Calculated properties

## a free-standing (100) film of 6 cation layers cut from polar orthorhombic (Pca21) Hf0.5Zr0.5O2, polar axis c, Hf and Zr in alternate planes, with 2 × (O added as a peroxide) on each face per 26 Å² cell
r2SCAN+rVV10 results
remark: not checked against measurements
surface stress along the cell's 5.04 Å edge (positive if tensile): -1.41 N/m
surface stress perpendicular to the cell's 5.04 Å edge (positive if tensile): -1.66 N/m
magnitude of the shear surface stress along the cell's 5.04 Å edge: 2.75 N/m